Computed values

[DFT-r2SCAN] amorphous InGaZnO4, In atom (bonded to 6 O; to 5 O without the defect; 2.51 Å from the defect) at interstitial H (charge -1; as a hydroxyl; nearest metals Ga at 2.4 Å, In at 2.5 Å, In at 2.7 Å, In at 2.9 Å and In at 3.1 Å) (remark: such values missed their lab check, which had only other elements; a learned potential made the glass; metals trap two of the electrons, and in HSE06 such forms are almost never as stable as charge +1; includes a lasting rearrangement of the glass): quadrupole coupling C_Q of ¹¹⁵In = 257 MHz, field-gradient asymmetry η = 0.57
[DFT-r2SCAN] amorphous In-Ga-Zn oxide (In:Ga:Zn = 4:2:3), In atom (bonded to 6 O; 3.49 Å from the defect) at an O vacancy (charge 0; the missing O was bonded to 3 In; nearest metals In at 1.6 Å, In at 2.0 Å, In at 2.2 Å, Ga at 3.0 Å and Zn at 3.2 Å) (remark: such values missed their lab check, which had only other elements; a learned potential made the glass): quadrupole coupling C_Q of ¹¹⁵In = -208 MHz, field-gradient asymmetry η = 0.14
[HSE06 on r²SCAN geometries] amorphous multicomponent oxide with In, Ga and Zn cations in a mole ratio of 3:1:2, In atom (with a share of the trapped electrons; neighbours O at 2.13, 2.17 and 2.30 Å; nearest metal Ga at 2.59 Å; 5.25 Å from the defect) at an O vacancy holding one H (charge -1; as H on metal; the missing O was bonded to 2 In and 1 Ga; nearest metals In at 2.0 Å, In at 2.3 Å, Ga at 2.4 Å, Ga at 3.0 Å and Zn at 3.5 Å) (remark: such values missed their lab check, which had only other elements; a learned potential made the glass; metals trap two of the electrons, and in HSE06 such forms are almost never as stable as charge +1): quadrupole coupling C_Q of ¹¹⁵In = -432 MHz, field-gradient asymmetry η = 0.59
[DFT-r2SCAN] amorphous In-Ga oxide (In:Ga = 3:1), In atom (with a share of the trapped electrons; neighbours O at 2.15, 2.18, 2.19 and 2.20 Å; nearest metal In at 2.97 Å; 2.79 Å from the defect) at interstitial H (charge -1; as a hydroxyl; nearest metals In at 2.5 Å, In at 2.7 Å, In at 2.7 Å, In at 2.7 Å and In at 2.8 Å) (remark: such values missed their lab check, which had only other elements; a learned potential made the glass; it may ionize in a larger cell; metals trap two of the electrons, and in HSE06 such forms are almost never as stable as charge +1): quadrupole coupling C_Q of ¹¹⁵In = 250 MHz, field-gradient asymmetry η = 0.29
[r²SCAN with semicore states] amorphous In2O3, In atom (bonded to 6 O at 2.10 to 2.36 Å), melt-quench model no. 2, without defects (remark: such values missed their lab check, which had only other elements; a learned potential made the glass): quadrupole coupling C_Q of ¹¹⁵In = -171 MHz
[HSE06 on r²SCAN geometries] amorphous In-Ga-Zn oxide (In:Ga:Zn = 2:1:1), In atom (with a share of the trapped electrons; neighbours O at 2.09, 2.13, 2.21 and 2.22 Å; nearest metal In at 2.84 Å; 2.54 Å from the defect) at interstitial H (charge -1; as a hydroxyl; nearest metals Ga at 2.4 Å, In at 2.5 Å, In at 2.6 Å, Zn at 2.7 Å and In at 3.0 Å) (remark: such values missed their lab check, which had only other elements; a learned potential made the glass; it may ionize in a larger cell; metals trap two of the electrons, and in HSE06 such forms are almost never as stable as charge +1): quadrupole coupling C_Q of ¹¹⁵In = 221 MHz, field-gradient asymmetry η = 0.69
[LAK on r²SCAN geometries] amorphous In-Ga-Zn oxide (In:Ga:Zn = 4:1:1), In atom (with a share of the trapped electrons; neighbours O at 2.21, 2.28, 2.32, 2.33 and 2.36 Å; nearest metal Ga at 3.23 Å; 1.97 Å from the defect) at an O vacancy (charge 0; the missing O was bonded to 3 In and 1 Zn; nearest metals In at 1.9 Å, In at 2.0 Å, In at 2.4 Å, Zn at 2.7 Å and Ga at 3.6 Å) (remark: such values missed their lab check, which had only other elements; a learned potential made the glass; it may ionize in a larger cell; the sign means little, as η is near 1): quadrupole coupling C_Q of ¹¹⁵In = 112 MHz, field-gradient asymmetry η = 0.80
[LAK on r²SCAN geometries] amorphous In-Ga-O with In:Ga = 1:2, In atom (bonded to 5 O; 3.88 Å from the defect) at an O vacancy (charge +2; the missing O was bonded to 1 In and 2 Ga; nearest metals Ga at 1.8 Å, Ga at 2.2 Å, In at 2.7 Å, Ga at 3.5 Å and Ga at 3.5 Å) (remark: such values missed their lab check, which had only other elements; a learned potential made the glass; includes a lasting rearrangement of the glass): quadrupole coupling C_Q of ¹¹⁵In = -214 MHz